1. Au-Ni-In-Sn compound AuNi2InSn4 (space group P-3m1, trigonal), -0.5% (11-20) biaxial strain: r2SCAN+SOC DOS within ~0.2 eV of EF 0.395 states/eV per atom